Calculated properties

- overlayer of CH3O on Al-terminated NiAl(100), 1.0 nm² cell: rev-vdW-DF2 work function (7.0 per nm²) 2.38 eV, mean Bader charge per adsorbate (7.0 per nm²) -0.95 e, work function (8.0 per nm²) 2.54 eV, mean Bader charge per adsorbate (8.0 per nm²) -0.92 e, work function (9.0 per nm²) 2.59 eV, mean Bader charge per adsorbate (9.0 per nm²) -0.90 e
- Al3Zr (I4/mmm), free-standing 2 nm thick (101) film, D023 structure, 41 atomic layers, both faces Al-terminated and cut 0.49 Å above the next Al layer: RPBE on rescaled r2SCAN geometries (remark: this method missed its lab check on elements' work functions) work function 4.51 eV
- H adsorbed on clean Mo(100), coverage 5.1 nm⁻², 0.79 nm² cell: rev-vdW-DF2//r2SCAN+rVV10 (remark: a rebuilt layer, which a real surface needn't reach; r2SCAN+rVV10 missed its lab check on level shifts; r2SCAN+rVV10's magnetism here may be an artefact) work function 4.72 eV, change in work function from the unmodified surface 0.36 eV
- Ni (Fm-3m, No. 225), freestanding 0.2 nm (111) film, 1 atomic layer: PBEsol (remark: this method missed its lab check on elements' work functions) work function 5.53 eV
- originally adsorbate-free NiSi(010) (space group setting Pnma, shortest cell edge b) after an uptake of 14.2 S atoms/nm², 1.13 nm² cell: r2SCAN+rVV10 (remark: a rebuilt layer, which a real surface needn't reach; the starting surface has a lower form) work function 4.52 eV, change in work function from the unmodified surface -0.27 eV
- overlayer of CH3O on Al-terminated Ni2Al3(10-11), 1.21 nm² cell: rev-vdW-DF2 (remark: the surface itself rearranges; may be far too high, as forms that rebuild the surface were set aside) work function (11.6 per nm²) 2.33 eV, mean Bader charge per adsorbate (11.6 per nm²) -0.91 e
- Br adsorbed on clean Al(100), coverage 3.1 nm⁻², 1.27 nm² cell: RPBE//r2SCAN+rVV10 (remark: a rebuilt layer, which a real surface needn't reach; r2SCAN+rVV10 missed its lab check on level shifts) work function 4.87 eV, change in work function from the unmodified surface 0.63 eV
- 1,3-cyclohexadiene adsorbed on Rh(100), 1.16 nm² cell, chd: 1,3-cyclohexadiene: rev-vdW-DF2 work function (0.9 per nm²) 4.49 eV, mean Bader charge per adsorbate (0.9 per nm²) -0.11 e, work function (1.7 per nm²) 3.86 eV, mean Bader charge per adsorbate (1.7 per nm²) -0.19 e, work function (3.4 per nm²) 3.84 eV, mean Bader charge per adsorbate (3.4 per nm²) -0.31 e